Calculated properties

- InZn2LiSe4 in Pmn21, #31: HSE magnetic moment 0.00 μB/atom